PET-OMat-S (machine-learned potential) predicts that the (101) Ti3WIr2 surface (P4/mmm, no. 123) (slab thickness = 8.8 Å) has a γ_surf of 2.65 J/m².
HSE06 hybrid DFT predicts that the (100) Rb3NiO2 surface (P42/mnm, no. 136) (slab thickness = 6.2 Å) (remark: doubtful) has a total magnetic moment per atom of 0.17 Bohr magnetons per atom.
DFT (PBEsol) predicts that Co substituting for Pt in Nb2PtSi2 (P4/mbm) (1 in 6) has an energy of substitution of 0.58 eV.
MS-B86bl predicts that TaMoC2 (P4/mmm, no. 123) (remark: doubtful) has a mixing enthalpy with respect to Fm-3m TaC and Fm-3m MoC of -1.164 meV per atom.
r2SCAN meta-GGA predicts that Sb_Ge in Ni5SnGe (P4/mmm, no. 123) (1/4 substitution) (remark: doubtful: the average over energy may be far from the value at the Fermi level itself, and can even change the other way) has a density of states within about 0.4 eV of the Fermi energy of 0.409 states/eV per atom.
DFT (PBEsol) predicts that the (110) surface of Pb2Sn2SSe3 (P4mm) (11.9 Å film) has an ionization energy of 4.16 eV.
TASK predicts that Cd_Tl in KTlO2 (R-3m, no. 166) (1/13 substitution) has a theoretical maximum gap around the Fermi energy of 1.918 eV and a theoretical HOMO-LUMO gap of 0.000 eV.
N12 gives V_Zn^{×} (5-fold site) in Y2Zn5Si (P21/m, no. 11) (vs. pure elements, 32 atoms/cell) (remark: doubtful: it includes the strain energy of another functional's geometry) a formation energy of 1.65 eV.
r²SCAN+D3(BJ)-ATM gives the (11-20) CaHgO2 surface (P63/mmc, no. 194) (slab thickness = 7.1 Å) a γ_surf of 0.78 J/m².
r2SCAN meta-GGA gives V_Sr^{×} (site 2 of 2) in Sr3TiFe2O9 (P-3m1, no. 164) (vs. pure elements, 45 atoms/cell) (remark: doubtful) a formation energy of 8.75 eV.
HSE06 hybrid DFT predicts that V_H^{×} (site 3 of 3) in RbKCaH4 (I4mm, no. 107) (vs. pure elements, 35 atoms/cell) (remark: doubtful: it includes the strain energy of another functional's geometry) has a formation energy of 1.29 eV.
r²SCAN+D3(BJ) predicts that P_Se (site 4 of 6) in ordered PtSe1.2Te0.8 (P3m1, no. 156) (1/18 substitution) has a density of states within about 0.4 eV of the Fermi energy of 0.266 states/eV per atom.